| Compound | Space group | System | Functional | Remark | Workfunction [eV] |
|---|---|---|---|---|---|
| SnZnSSe | - | Ga_Zn in a sheet, sublattice concentration 1/9 | DFT (PBEsol) | doubtful: the cell isn't fully relaxed | 3.95 |
| monoclinic W6Ag(001) surface | C2/m, #12 | slab thickness = 10.5 Å | optB88-vdW | - | 3.76 |
| monoclinic Hf3TaSe8 | P2/m, #10 | 2D form, 1-layer-thick film | rVV10 | - | 5.11 |
| NbMo2 | I4/mmm | (110) surface, 11.2 Å film | BLYP | - | 3.69 |